B12La in Fm-3m, No. 225 was studied in LDA+SOC, where its N(E) within ~0.4 eV of EF equals 0.087 states/eV per atom.

B4Co4Fe3Mn in Amm2, No. 38 was studied in DFT-r2SCAN, where its net magnetization equals 1.2 Bohr magnetons per atom.

A neutral Ti vacancy in TiNiSi2 in Pmmn (32-atom cell) was studied in DFT-PBEsol, where its N(E) within ~0.4 eV of EF equals 0.468 states/eV per atom.

ordered Sn0.25Si0.75C in Cm, No. 8 was studied in DFT-PBE, where its N(E) within ~0.4 eV of EF equals 0.233 states/eV per atom.

GaHg2Pb2Pt in R-3m, No. 166 was studied in SevenNet-0 (machine-learned potential) (remark: doubtful: it relaxed to a cell whose proportions differ from the given one's by over 8%), where its ΔEf equals -0.1 eV/atom.

Within DFT-r2SCAN, Ba substituting for Na in monoclinic NaOH in P21/m (12.5% Ba) (remark: doubtful) is found to have a net magnetic moment of the simulation cell (spin only) of 0.125 Bohr magnetons and a maximum site-projected spin moment of 0.001 Bohr magnetons.

Within DFT-r2SCAN, Fe3CoB4 in Pm is found to have a N(E) within ~0.4 eV of EF of 0.601 states/eV per atom, an electron spin polarization in an energy window around EF of -32.82 % and a maximum site-projected spin moment of 1.971 Bohr magnetons.

Within PET-OMAD-S+D3(BJ) (machine-learned potential), 3C-CSi is found to have a ΔEf of -0.3 eV/atom. Experiment gives it a formation enthalpy of -65.3 kJ/mol (cubic, beta, 298.15 K).